DFT results

Calculations on B1 In1 N8 Y6 (C2/m, no. 12) with DFT-LDA yield a conduction-band effective mass of 0.27 m_e.